Q: What does ωB97M-V//r2SCAN+rVV10 give for TiBr4 adsorbed on amorphous SiO2 with 4.1 OH per 100 Å² of surface (supercell area of 1.45 nm²) (remark: not checked against measurements; one patch of a glass that a learned potential made; the reference surface relaxed to a lower form; the slab has a lower form)?
A: The E_ads of the molecule (negative = bound) is -0.75 eV.